Simulation summary

## La$_{3}$Mg$_{7}$Sn$_{4}$ (space group C2/m, #12)
r2SCAN+rVV10 results
density: 4.85 g/cc
decomposition energy (negative if stable): 10 meV/atom
energy of cohesion: 3.33 eV/atom
DOS at E$_{F}$: 0.29 per eV per atom